We ran rVV10 on CaClI (C2/m) (uniaxial [001] strain of -1.5%) and found that its volume is 34 Å³ per atom. We ran MN12-SX on KBa$_2$BiO$_5$ (Immm) ((010)-plane biaxial strain: -3%, cell clamped out of plane) and found that its calculated smallest direct gap is 3.432 eV. When alpha-Ta$_2$C ((11-20)-plane biaxial strain: +1.6%, cell clamped out of plane) is calculated with DFT (PBEsol) (remark: without LO-TO splitting), the top optical phonon is 653 cm⁻¹. When CuCd$_2$As$_2$O$_8$ (P-1) is calculated with r2SCAN meta-GGA, the lowest optical phonon at the zone centre (negative if imaginary) is 70.78 cm⁻¹. When ScMo$_5$ (C2/m) (ε$_{biax}$ = -0.75% in the (001) plane) is calculated with DFT (PBEsol), the volume is 16 Å³ per atom. When TaMoSi (P-62m) is calculated with HSE06 hybrid DFT, the calculated band gap is 0.0 eV. When ordered PbHg$_{0.5}$Zn$_{1.5}$Te$_3$ (P3m1) is calculated with PBEsol0, the calculated smallest direct gap is 1.757 eV. When ordered NbAs$_{0.125}$P$_{0.875}$ (Cmm2) (ε$_{biax}$ = +0.8% in the (010) plane) is calculated with HSE12s, the calculated band gap is 0.0 eV. When ScIn$_2$GaO$_6$ (P-6m2) is calculated with vdW-DF3-opt1, the mean electron mass is 0.24 electron masses. When RbNaHgF6 (P312) is calculated with r2SCAN meta-GGA (remark: doubtful: a missing or small moment may come from starting with too little spin, or none), the lowest optical phonon at the zone centre (negative if imaginary) is -108.1 cm⁻¹. When K2SeS (P63mc) (+1.5% biaxial strain in the (0001) plane) is calculated with r2SCAN meta-GGA, the energy relative to the unstrained cell is 2.133 meV/atom and the mean in-plane stress, positive in tension is 0.695 GPa. We ran HSE06 hybrid DFT on MoRu2IrAl2 (I4mm) and found that its energy of formation is -0.7 eV per atom.